DFT results

formula; space group; theory; result
Al₂Si₂O₇; C2/c, No. 15; r2SCAN+rVV10; lattice thermal conductivity in its best direction at 300 K by the Boltzmann equation in r2SCAN 24.01 W/(m K)
Ba3Ga3As; Imm2; r²SCAN; theoretical band gap 0.00 eV